First-principles data

formula & case & theory & remark & result \\
\hline
splitting of an adsorbed H2 molecule into 2 H adatoms on W(110) & - & optB88-vdW//rev-vdW-DF2 & not checked against measurements & reaction energy for separately adsorbed reactants and products -1.00 eV \\
polar orthorhombic (Pca21) HfO2 with Y on 6.25% of the cation sites and F on 3.12% of the anion sites & stress-free, one quasi-random Hf30Y2O62F2 cell, uniform polarization reversal with the polar and spacer layers swapping roles & PBEsol & not checked against measurements & end-point energy difference of the switching path (final minus initial) at fixed dopant arrangement 36.1 meV per formula unit; Ps = ΔP/2 along the c axis 51.4 μC/cm² \\
unmodified WO3(001) in the monoclinic phase & ordered monolayer of the thiol C10H5F17S (R-SH → RS* + H*, R = 1H,1H,2H,2H-perfluorodecyl, H* on a surface anion), 1.84 molecules per nm², 1 per cell & rev-vdW-DF2 & this kind of calculation missed its lab check; protons moved, so the layer isn't quite the equation's product & SAM thickness (uncoated surface's top atom to molecules' top atom, H atoms excluded) 7.7 angstrom \\
Ni(CH2CHCH2)Cp adsorbed on Al/Ni-terminated NiAl(110) precovered with 12.8 Al per nm² & 0.94 nm² cell & rev-vdW-DF2 & this method missed its lab check on clean surfaces & formation energy (against Ni(CH2CHCH2)Cp(g)) -0.77 eV \\